Relaxed structures from a DFT study of these cases:
- an O vacancy with added 2 H near the interface of Al2O3 on Ge(001)
- an O vacancy near the interface of Al2O3 on Ge(001)

They can include metastable forms and reference structures, such as a clean host or a free molecule. Learned potentials proposed many of the starting structures, and made any amorphous part.

A periodic cell (Al52Ge96H6O89, charge +2), relaxed in r2SCAN:
243
Lattice="11.3521 0 0 0 11.3521 0 0.9681 0.4424 29.8057" pbc="T T T"
O 8.538 8.675 0.09
Ge 5.002 10.554 0.42
Ge 2.039 1.938 0.529
Ge 4.373 4.196 0.509
Ge 7.444 1.411 0.651
Ge 10.579 4.865 0.74
Ge 1.062 6.524 0.815
Ge 7.449 7.405 0.866
Ge 9.874 9.674 0.881
Ge 3.347 0.306 1.895
Ge 5.966 2.909 1.925
Ge 0.289 3.026 1.926
Ge 3.069 5.734 1.956
Ge 5.827 8.793 1.979
Ge 8.766 0.062 2.147
Ge 8.847 5.832 2.13
Ge 0.24 8.454 2.081
Ge 1.752 10.107 3.216
Ge 4.462 7.248 3.33
Ge 10.271 1.539 3.373
Ge 7.332 4.387 3.378
Ge 4.63 1.582 3.507
Ge 1.758 4.304 3.466
Ge 7.337 10.012 3.523
Ge 10.189 7.223 3.634
Ge 0.357 0.127 4.759
Ge 8.802 2.958 4.781
Ge 5.932 5.849 4.774
Ge 3.083 8.677 4.76
Ge 5.989 0.127 4.907
Ge 3.166 2.948 4.901
Ge 0.321 5.743 4.875
Ge 8.772 8.66 4.96
Ge 10.223 4.35 6.243
Ge 1.705 7.241 6.243
Ge 4.525 10.048 6.228
Ge 10.257 10.11 6.248
Ge 1.732 1.515 6.257
Ge 7.421 1.56 6.278
Ge 4.566 4.428 6.257
Ge 7.344 7.21 6.281
Ge 8.812 5.791 7.636
Ge 3.152 0.115 7.658
Ge 8.847 0.155 7.695
Ge 0.297 2.945 7.65
Ge 5.992 3 7.669
Ge 3.14 5.834 7.669
Ge 0.284 8.654 7.662
Ge 5.936 8.654 7.666
Ge 1.728 10.073 9.05
Ge 4.561 1.552 9.075
Ge 10.253 1.578 9.111
Ge 1.721 4.372 9.072
Ge 7.426 4.409 9.08
Ge 4.545 7.249 9.094
Ge 10.212 7.21 9.076
Ge 7.381 10.07 9.078
Ge 0.357 0.16 10.462
Ge 5.995 0.172 10.512
Ge 3.131 2.943 10.514
Ge 8.843 3.017 10.508
Ge 6.003 5.836 10.461
Ge 11.662 5.797 10.49
Ge 8.77 8.612 10.491
Ge 3.114 8.671 10.474
Ge 4.604 4.402 11.837
Ge 10.266 10.07 11.765
Ge 7.419 1.64 11.921
Ge 1.713 7.252 11.888
Ge 4.524 10.09 11.873
Ge 1.73 1.515 11.997
Ge 10.269 4.394 11.969
Ge 7.357 7.201 11.98
Ge 3.218 5.84 13.214
Ge 11.579 8.663 13.241
Ge 8.92 11.507 13.16
Ge 5.887 8.684 13.311
Ge 11.679 2.959 13.438
Ge 5.984 3.074 13.36
Ge 8.819 5.772 13.402
Ge 3.133 11.399 13.408
Ge 7.382 10.222 14.469
Ge 4.62 1.533 14.713
Ge 1.85 4.477 14.68
Ge 10.147 7.362 14.733
Ge 10.152 1.526 14.802
Ge 4.524 7.195 14.792
Ge 1.578 9.983 14.761
Ge 7.486 4.342 14.954
Ge 6.468 0.567 15.922
H 10.988 0.685 15.882
Ge 11.711 5.947 15.9
Ge 3.477 3.217 16.048
Ge 8.58 8.836 16.015
Ge 6.357 6.227 16.114
Ge 2.714 8.282 16.097
Ge 8.296 2.29 16.235
O 7.316 7.694 16.702
Ge 1.129 11.204 16.889
O 4.703 4.058 16.966
H 11.027 5.145 17.02
O 1.391 7.126 16.955
H 6.098 11.129 17.142
H 2.02 1.644 17.277
O 9.016 9.816 17.383
O 2.389 2.573 17.467
O 3.349 9.112 17.476
O 6.026 6.139 17.904
O 0.609 10.005 17.998
O 8.649 2.39 18.063
Al 5.281 4.655 18.49
O 6.145 9.546 18.47
Al 6.593 7.76 18.625
Al 1.036 6.698 18.698
Al 1.632 3.371 18.846
O 1.9 5.143 18.813
Al 4.432 9.183 18.782
O 5.925 1.149 18.859
O 11.255 3.316 19.017
Al 7.126 2.297 19.082
Al 8.736 9.581 19.083
O 10.695 6.25 19.319
O 8.175 7.871 19.392
O 6.545 3.884 19.5
Al 9.857 2.284 19.624
O 4.97 7.747 19.639
Al 11.94 9.508 19.662
O 1.465 7.968 19.805
Al 6.04 11.044 19.784
O 4.323 4.722 19.884
O 10.239 9.16 19.924
O 4.237 10.516 19.892
O 7.838 10.713 20.05
Al 11.007 4.718 20.215
O 10.507 0.84 20.341
O 2.395 3.099 20.388
Al 9.761 7.47 20.373
O 8.13 1.923 20.456
Al 2.718 4.973 20.516
O 1.374 10.645 20.816
O 9.737 3.754 20.888
Al 5.651 4.308 21.131
O 1.004 5.193 21.228
Al 3.099 10.509 21.216
O 3.109 6.482 21.363
Al 4.606 7.47 21.375
O 5.746 6.025 21.572
Al 8.03 11.632 21.584
Al 11.562 0.465 21.653
O 11.067 7.485 21.725
O 6.201 11.672 21.666
Al 8.47 3.021 21.823
Al 1.41 6.916 21.789
O 8.77 6.858 21.781
Al 2.706 2.354 21.967
O 3.51 8.981 22.035
O 3.429 0.663 22.104
O 4.585 3.224 22.075
O 6.214 8.354 22.168
O 7.219 4.121 22.316
Al 7.101 6.832 22.276
O 0.951 1.879 22.387
O 8.78 1.511 22.697
O 8.286 10.248 22.797
Al 5.005 0.603 22.956
Al 10.022 7.082 23.071
O 11.193 10.874 23.147
Al 6.719 9.55 23.349
O 2.596 3.237 23.547
O 1.535 6.919 23.514
Al 4.325 3.392 23.845
Al 3.816 9.051 23.79
O 5.163 10.35 23.752
O 7.407 6.364 23.952
Al 9.708 10.203 23.976
Al 0.891 2.675 24.091
Al 7.088 4.532 24.109
O 10.363 5.753 24.203
O 9.909 8.422 24.201
O 4.901 1.758 24.294
O 10.279 2.879 24.407
O 4.435 7.574 24.386
Al 8.874 1.772 24.451
O 5.295 4.742 24.525
O 7.378 2.753 24.551
O 2.586 10.028 24.644
Al 1.014 10.895 24.555
Al 12.133 5.946 24.652
O 7.074 8.933 24.994
O 9.023 11.462 25.047
O 1.295 1.209 25.075
O 0.866 4.255 25.155
Al 9.943 4.396 25.38
Al 4.874 6.308 25.461
Al 7.673 7.279 25.464
O 11.226 10.012 25.587
O 8.15 4.703 25.68
Al 10.717 8.218 25.955
Al 5.209 1.384 26.053
O 12.007 6.937 26.118
O 6.594 11.62 26.222
Al 7.322 3.214 26.331
Al 6.43 9.868 26.416
Al 3.21 10.128 26.392
O 3.723 0.554 26.458
O 6.323 6.76 26.511
O 9.076 7.536 26.469
O 8.588 2.078 26.725
O 2.751 3.09 26.667
O 3.721 5.854 26.715
Al 2.129 1.423 26.788
O 5.704 2.885 26.817
Al 8.403 11.579 26.778
Al 0.896 3.831 26.946
O 10.44 4.03 27.028
O 2.716 8.485 26.967
O 4.839 9.55 26.984
O 1.689 10.954 27.243
Al 2.102 6.815 27.272
O 7.939 9.874 27.404
O 11.929 2.153 27.484
Al 11.269 10.529 27.456
O 9.981 11.7 27.618
Al 10.143 2.242 27.738
Al 3.404 4.349 27.653
O 10.73 8.86 27.668
O 1.729 5.073 27.885
Al 9.016 8.574 28.01
Al 6.385 6.754 28.324
Al 3.857 8.571 28.444
O 6.219 5.12 28.896
O 7.995 7.381 28.941
H 5.51 10.505 28.882
O 2.596 1.337 28.988
O 2.537 7.29 28.974
Al 2.129 11.011 29.017
O 5.237 7.752 29.068
H 10.944 5.027 29.184
O 9.494 2.614 29.341
O 11.768 10.752 29.315
O 3.923 3.755 29.379
O 3.288 9.884 29.467
O 7.294 0.725 29.631

A periodic cell (Al52Ge96H6O89, charge +2), relaxed in r2SCAN:
243
Lattice="11.3521 0 0 0 11.3521 0 0.9681 0.4424 29.8057" pbc="T T T"
O 8.529 8.686 0.092
Ge 5.002 10.554 0.411
Ge 2.046 1.938 0.521
Ge 4.38 4.199 0.499
Ge 7.445 1.408 0.657
Ge 10.579 4.864 0.728
Ge 1.062 6.521 0.817
Ge 7.447 7.404 0.857
Ge 9.873 9.676 0.879
Ge 3.346 0.302 1.888
Ge 5.963 2.908 1.92
Ge 0.286 3.02 1.911
Ge 3.068 5.726 1.952
Ge 5.82 8.787 1.968
Ge 8.76 0.054 2.15
Ge 8.844 5.827 2.118
Ge 0.234 8.45 2.077
Ge 1.748 10.102 3.207
Ge 4.458 7.241 3.322
Ge 10.268 1.534 3.363
Ge 7.33 4.383 3.369
Ge 4.626 1.577 3.499
Ge 1.754 4.293 3.455
Ge 7.329 10 3.517
Ge 10.183 7.215 3.625
Ge 0.349 0.118 4.749
Ge 3.076 8.667 4.749
Ge 8.797 2.95 4.769
Ge 5.926 5.84 4.764
Ge 5.982 0.116 4.897
Ge 3.158 2.936 4.893
Ge 0.315 5.732 4.863
Ge 8.764 8.648 4.952
Ge 1.719 1.504 6.246
Ge 10.215 4.339 6.231
Ge 4.559 4.417 6.246
Ge 1.699 7.228 6.23
Ge 4.516 10.037 6.215
Ge 10.25 10.095 6.239
Ge 7.416 1.548 6.265
Ge 7.336 7.199 6.272
Ge 0.287 2.934 7.64
Ge 8.801 5.775 7.623
Ge 3.134 11.448 7.64
Ge 8.84 0.141 7.681
Ge 5.983 2.984 7.655
Ge 3.132 5.822 7.658
Ge 0.275 8.633 7.651
Ge 5.923 8.639 7.654
Ge 4.54 1.535 9.047
Ge 1.72 10.049 9.037
Ge 10.244 1.562 9.098
Ge 1.713 4.36 9.06
Ge 7.415 4.394 9.066
Ge 4.537 7.233 9.087
Ge 10.203 7.184 9.066
Ge 7.371 10.053 9.059
Ge 0.349 11.491 10.444
Ge 3.124 2.929 10.495
Ge 8.83 2.999 10.491
Ge 5.99 5.814 10.451
Ge 11.649 5.769 10.489
Ge 3.1 8.648 10.468
Ge 8.756 8.586 10.471
Ge 5.969 11.504 10.477
Ge 10.242 10.061 11.736
Ge 4.585 4.387 11.83
Ge 7.36 1.643 11.876
Ge 1.697 7.231 11.884
Ge 4.521 10.065 11.859
Ge 1.722 1.495 11.972
Ge 10.257 4.354 11.97
Ge 7.35 7.176 11.964
Ge 8.834 11.482 13.08
Ge 3.174 5.788 13.214
Ge 11.541 8.645 13.218
Ge 5.877 8.652 13.299
Ge 11.693 2.92 13.442
Ge 5.959 3.061 13.359
Ge 8.812 5.747 13.388
Ge 3.179 11.439 13.382
Ge 7.361 10.198 14.457
Ge 10.048 1.496 14.707
Ge 1.878 4.392 14.722
Ge 10.149 7.324 14.723
Ge 1.693 9.891 14.661
Ge 4.608 1.56 14.755
Ge 4.536 7.13 14.758
Ge 7.48 4.322 14.943
H 10.651 0.268 15.669
Ge 6.444 0.531 15.925
Ge 11.726 5.902 15.869
Ge 8.579 8.806 15.987
Ge 6.356 6.195 16.127
Ge 2.777 8.234 16.082
Ge 8.264 2.26 16.236
Ge 3.46 3.152 16.193
Ge 0.824 11.218 16.49
H 1.233 1.325 16.585
O 7.312 7.685 16.678
O 4.78 4.089 16.919
O 1.422 7.105 16.884
H 11.025 5.164 17.023
H 6.09 11.06 17.129
O 9.058 9.782 17.346
O 3.41 9.135 17.403
O 2.505 2.551 17.527
O 6.045 6.146 17.916
O 8.658 2.39 18.042
O 11.935 10.549 18.031
Al 5.283 4.657 18.483
O 6.159 9.546 18.465
Al 6.609 7.769 18.633
Al 1.071 6.744 18.657
O 5.958 1.144 18.831
Al 1.693 3.314 18.808
Al 4.429 9.19 18.767
O 1.854 5.152 18.851
O 11.3 3.272 19.018
Al 7.135 2.311 19.072
Al 8.766 9.58 19.056
O 10.762 6.269 19.343
O 8.209 7.877 19.38
O 6.542 3.891 19.501
O 1.525 8.171 19.487
Al 11.969 9.659 19.529
Al 9.885 2.285 19.631
O 4.976 7.758 19.63
Al 6.066 11.043 19.769
O 4.328 4.764 19.879
O 10.299 9.173 19.859
O 4.258 10.523 19.881
O 7.874 10.722 20.017
Al 11.084 4.7 20.187
O 10.448 0.83 20.414
O 8.142 1.952 20.44
O 2.415 3.115 20.396
Al 9.838 7.495 20.366
Al 2.711 4.975 20.498
O 1.387 10.69 20.803
O 9.763 3.779 20.855
Al 5.659 4.339 21.126
Al 3.109 10.528 21.196
O 1.019 5.135 21.308
O 3.067 6.534 21.309
Al 4.601 7.5 21.363
Al 8.092 11.657 21.543
O 6.244 0.321 21.649
O 5.745 6.058 21.583
Al 11.578 0.471 21.667
Al 8.491 3.059 21.798
O 8.816 6.915 21.774
O 11.16 7.484 21.753
Al 2.714 2.366 21.966
Al 1.429 6.783 21.956
O 3.537 9.007 22.032
O 3.456 0.681 22.09
O 4.61 3.249 22.074
O 6.247 8.387 22.145
O 7.246 4.161 22.306
Al 7.129 6.864 22.256
O 0.964 1.887 22.399
O 8.783 1.551 22.681
O 8.331 10.275 22.777
Al 5.037 0.628 22.928
Al 10.045 7.098 23.077
O 11.218 10.883 23.161
Al 6.753 9.59 23.317
O 2.613 3.247 23.554
O 1.643 6.843 23.638
O 5.195 10.382 23.742
Al 4.344 3.409 23.839
Al 3.856 9.088 23.783
O 7.442 6.388 23.934
Al 9.728 10.223 23.982
Al 0.909 2.681 24.1
Al 7.105 4.557 24.102
O 10.381 5.767 24.221
O 9.94 8.438 24.203
O 4.917 1.772 24.281
Al 8.875 1.791 24.425
O 10.282 2.889 24.418
O 4.469 7.606 24.374
O 5.311 4.767 24.516
O 7.386 2.774 24.552
O 2.605 10.035 24.645
Al 1.032 10.904 24.564
Al 12.128 5.926 24.734
O 7.096 8.965 24.971
O 9.028 11.489 25.045
O 1.304 1.216 25.09
O 0.869 4.237 25.188
Al 9.941 4.395 25.397
Al 4.877 6.329 25.448
Al 7.678 7.309 25.448
O 11.235 10.027 25.596
O 8.154 4.72 25.685
Al 5.206 1.399 26.039
Al 10.72 8.236 25.969
O 11.992 6.943 26.172
O 6.596 11.642 26.215
Al 7.315 3.231 26.331
Al 6.436 9.888 26.395
Al 3.221 10.132 26.392
O 3.73 0.558 26.455
O 6.33 6.783 26.497
O 9.074 7.562 26.464
O 2.753 3.088 26.68
O 3.729 5.861 26.706
Al 2.136 1.423 26.802
O 8.569 2.1 26.766
O 5.688 2.909 26.802
Al 8.4 11.605 26.776
Al 0.904 3.823 26.975
O 10.444 4.034 27.047
O 2.729 8.488 26.971
O 4.852 9.559 26.978
O 1.698 10.953 27.248
Al 2.114 6.819 27.286
O 7.936 9.895 27.397
O 11.931 2.149 27.508
Al 11.27 10.548 27.459
Al 3.428 4.349 27.642
O 9.979 11.713 27.619
O 10.724 8.883 27.677
Al 10.14 2.25 27.753
O 1.75 5.074 27.895
Al 9.009 8.596 28.006
Al 6.39 6.763 28.309
Al 3.867 8.577 28.447
O 6.218 5.127 28.881
O 7.998 7.389 28.931
H 5.516 10.509 28.869
O 2.613 1.332 28.981
O 2.546 7.298 28.982
Al 2.135 11.009 29.02
O 5.246 7.756 29.067
H 10.945 5.036 29.169
O 11.771 10.766 29.321
O 9.514 2.615 29.369
O 3.936 3.751 29.375
O 3.296 9.886 29.475
O 7.295 0.727 29.631

A periodic cell (Al52Ge96H6O89, charge +2), relaxed in r2SCAN:
243
Lattice="11.3521 0 0 0 11.3521 0 0.9681 0.4424 29.8057" pbc="T T T"
O 8.52 8.729 0.079
Ge 5.015 10.558 0.402
Ge 2.058 1.949 0.497
Ge 4.399 4.218 0.47
Ge 7.474 1.4 0.692
Ge 10.573 4.856 0.709
Ge 1.058 6.514 0.81
Ge 7.45 7.426 0.831
Ge 9.877 9.693 0.876
Ge 3.339 0.294 1.868
Ge 5.961 2.909 1.905
Ge 0.27 3.003 1.884
Ge 3.062 5.708 1.945
Ge 5.807 8.775 1.959
Ge 8.83 5.823 2.088
Ge 0.222 8.439 2.07
Ge 8.751 11.382 2.19
Ge 1.736 10.089 3.199
Ge 4.446 7.225 3.315
Ge 10.264 1.522 3.368
Ge 1.732 4.266 3.438
Ge 7.319 4.38 3.357
Ge 4.614 1.566 3.48
Ge 7.308 9.966 3.528
Ge 10.163 7.196 3.61
Ge 3.053 8.643 4.741
Ge 0.333 0.092 4.753
Ge 8.774 2.933 4.761
Ge 0.286 5.702 4.847
Ge 5.902 5.816 4.763
Ge 5.951 0.093 4.889
Ge 3.126 2.901 4.879
Ge 8.738 8.606 4.954
Ge 10.188 4.311 6.229
Ge 4.52 4.379 6.229
Ge 1.668 7.194 6.215
Ge 4.486 10.009 6.214
Ge 10.216 10.061 6.233
Ge 1.703 1.465 6.257
Ge 7.383 1.523 6.254
Ge 7.312 7.162 6.281
Ge 5.928 2.939 7.643
Ge 11.597 2.884 7.634
Ge 8.764 5.728 7.635
Ge 3.087 5.772 7.641
Ge 5.888 8.604 7.65
Ge 11.59 8.591 7.641
Ge 3.104 11.398 7.663
Ge 8.791 11.452 7.672
Ge 1.67 9.992 9.047
Ge 4.514 1.484 9.073
Ge 10.197 1.506 9.089
Ge 1.669 4.305 9.051
Ge 7.348 4.341 9.055
Ge 10.169 7.145 9.067
Ge 4.494 7.181 9.059
Ge 7.318 10.022 9.07
Ge 5.926 5.768 10.441
Ge 11.642 11.431 10.45
Ge 3.061 2.863 10.497
Ge 8.739 2.918 10.461
Ge 11.599 5.7 10.481
Ge 3.051 8.559 10.457
Ge 8.713 8.554 10.461
Ge 5.924 11.45 10.536
Ge 4.527 4.324 11.816
Ge 10.187 10.003 11.762
Ge 7.356 1.564 11.947
Ge 10.156 4.274 11.907
Ge 1.676 7.123 11.888
Ge 7.293 7.146 11.935
Ge 4.424 9.984 11.874
Ge 1.65 1.433 11.984
Ge 11.537 8.565 13.176
Ge 8.868 11.437 13.202
Ge 3.134 5.676 13.263
Ge 8.725 5.676 13.318
Ge 5.819 8.592 13.301
Ge 11.518 2.826 13.384
Ge 5.895 3.022 13.35
Ge 3.063 11.336 13.414
Ge 7.28 10.166 14.486
Ge 10.125 7.213 14.622
Ge 4.542 1.496 14.713
Ge 1.687 4.275 14.654
Ge 4.473 7.089 14.776
Ge 1.448 9.865 14.785
Ge 10.144 1.334 14.937
Ge 7.428 4.295 14.914
H 1.559 1.329 15.664
Ge 6.442 0.597 15.89
Ge 2.659 2.415 15.918
Ge 11.656 5.832 15.878
Ge 8.593 8.714 15.861
Ge 6.371 6.196 16.126
Ge 2.707 8.231 16.063
Ge 8.278 2.307 16.169
Ge 11.13 10.827 16.473
O 7.336 7.682 16.694
O 1.392 7.028 16.855
H 10.942 5.136 17.048
O 9.376 9.72 17.197
H 6.099 11.298 17.205
O 3.5 9.085 17.336
O 6.106 3.29 17.626
O 2.741 2.514 17.655
O 6.077 6.107 17.926
O 8.717 2.371 17.962
O 11.794 10.843 18.069
O 6.211 9.54 18.494
Al 1.121 6.735 18.646
Al 6.639 7.756 18.638
H 5.043 1.272 18.743
Al 5.684 4.572 18.688
Al 4.454 9.176 18.734
Al 1.77 3.267 18.823
O 1.906 5.124 18.827
Al 7.086 2.463 18.875
Al 8.872 9.545 18.973
O 11.38 3.154 19.074
O 5.899 1.123 19.16
O 8.289 7.87 19.284
O 1.558 8.266 19.299
O 10.831 6.248 19.354
Al 0.649 9.737 19.45
Al 9.855 2.251 19.595
O 5.007 7.758 19.625
O 10.368 9.155 19.827
O 4.482 4.762 19.888
O 4.293 10.499 19.873
O 7.974 10.692 19.927
Al 6.163 10.859 19.945
O 6.827 3.951 19.993
O 8.11 1.875 20.227
Al 11.104 4.643 20.175
O 2.538 3.113 20.391
Al 2.81 4.965 20.429
Al 9.899 7.478 20.372
O 10.282 0.782 20.607
O 9.669 3.797 20.7
O 1.415 10.759 20.745
O 3.036 6.569 21.206
Al 3.133 10.565 21.187
Al 5.663 4.458 21.332
O 1.06 5.041 21.286
Al 8.44 0.376 21.377
Al 4.567 7.563 21.359
Al 8.198 3.206 21.474
Al 11.625 0.486 21.696
O 5.688 6.181 21.721
O 6.342 11.448 21.747
O 8.807 6.981 21.76
O 11.194 7.412 21.768
Al 2.75 2.424 22.003
Al 1.436 6.652 21.989
O 3.562 9.051 22.037
O 3.514 0.726 22.059
O 6.323 8.533 22.064
O 4.584 3.326 22.154
Al 7.123 6.985 22.315
O 0.993 1.926 22.379
O 7.217 4.279 22.444
O 8.608 1.78 22.525
O 8.533 10.381 22.686
Al 5.067 0.656 22.952
Al 10.026 7.108 23.089
Al 6.832 9.845 23.132
O 11.301 10.91 23.176
O 2.602 3.27 23.605
O 1.743 6.712 23.647
Al 3.919 9.146 23.794
O 5.211 10.439 23.784
Al 4.328 3.462 23.927
O 7.488 6.471 23.968
Al 9.793 10.282 24.011
Al 0.895 2.703 24.122
Al 8.839 1.881 24.239
Al 7.139 4.62 24.202
O 10.388 5.789 24.237
O 9.99 8.472 24.186
O 4.924 1.815 24.287
O 4.511 7.642 24.333
O 10.289 2.898 24.418
O 7.389 2.808 24.649
O 5.326 4.823 24.562
Al 1.074 10.934 24.597
O 2.633 10.055 24.653
Al 12.127 5.932 24.762
O 7.168 9.126 24.845
O 9.032 11.626 24.981
O 1.317 1.247 25.107
O 0.838 4.248 25.224
Al 9.954 4.395 25.425
Al 4.9 6.398 25.449
Al 7.681 7.484 25.409
O 11.215 10.079 25.582
O 8.177 4.749 25.749
Al 10.73 8.271 25.967
Al 5.205 1.461 26.051
O 12.016 6.99 26.169
O 6.608 11.736 26.19
Al 6.461 9.982 26.301
Al 7.312 3.265 26.413
O 9.075 7.646 26.442
Al 3.264 10.162 26.395
O 3.743 0.592 26.46
O 6.35 6.91 26.471
O 2.769 3.114 26.654
O 3.766 5.902 26.708
Al 8.413 11.709 26.746
Al 2.153 1.453 26.825
O 5.635 2.994 26.813
O 4.903 9.599 26.932
O 8.491 2.163 27.023
Al 0.921 3.842 27.005
O 2.778 8.51 26.967
O 10.456 4.042 27.084
O 1.709 10.964 27.238
Al 2.146 6.841 27.285
O 7.954 9.972 27.333
Al 11.28 10.587 27.455
O 10.009 0.409 27.57
O 11.96 2.177 27.551
Al 3.491 4.358 27.607
O 10.738 8.924 27.675
Al 10.154 2.279 27.817
O 1.796 5.097 27.886
Al 9.008 8.674 27.984
Al 6.401 6.82 28.282
Al 3.878 8.599 28.456
O 6.226 5.174 28.85
H 5.558 10.516 28.849
O 2.649 1.344 28.948
O 8.003 7.447 28.898
O 2.537 7.339 28.983
Al 2.141 11.028 29.012
H 10.951 5.046 29.142
O 5.252 7.781 29.075
O 11.776 10.807 29.325
O 3.96 3.759 29.358
O 9.65 2.579 29.495
O 3.314 9.919 29.466
O 7.322 0.728 29.656
